Computed values

NbP (F-43m); r2SCAN (remark: doubtful: it includes the strain energy of another functional's geometry); total energy with respect to the I41md structure: 939.7 meV per atom
NbAs (P63/mmc); PW91 (remark: doubtful: it includes the strain energy of another functional's geometry); total energy with respect to the I41md structure: 56.62 meV per atom
TaAs (P63mc); SCAN (remark: doubtful: it includes the strain energy of another functional's geometry); total energy with respect to the I41md structure: 783.0 meV per atom
zinc-blende NbN; PET-MAD-S 1.6 (machine-learned potential); total energy with respect to the I41md structure: 448.7 meV per atom